DFT results

tetragonal NbAl3 (space group I4/mmm, No. 139), D022 structure, under a constant hydrostatic tension of 2 GPa, in tension along [001], other stresses relaxed, stress and strain counted from the hydrostatic state by r2SCAN meta-GGA -> volume change (at 1% tensile strain) 0.8 %, volume change (at 2.5% tensile strain) 1.9 %, volume change (at 5% tensile strain) 3.9 %, volume change (at 7.5% tensile strain) 6.1 %, volume change (at 10% tensile strain) 8.3 %, volume change (at 12.5% tensile strain) 10.5 %
hexagonal WC (space group P-6m2, No. 187), WC-type structure, in shear on (11-22) along [11-2-3], other stresses relaxed by r2SCAN meta-GGA -> volume change (at 21% shear strain) 3.1 %, volume change (at 24.5% shear strain) 3.9 %, volume change (at 28% shear strain) 5.0 %, volume change (at 29.8% shear strain) 5.5 %, volume change (at 31.5% shear strain) 6.4 %